DFT results

## Rb2NaRhBr6 in #164
PET-MAD-S 1.6 (machine-learned potential) results
heat of formation: -1.5 eV/atom

## MgCd3Te4 in #25, strained +2.4% in shear between [001] and [010]
PBEsol results
remark: without LO-TO splitting
highest optical phonon frequency at Γ: 251 cm^-1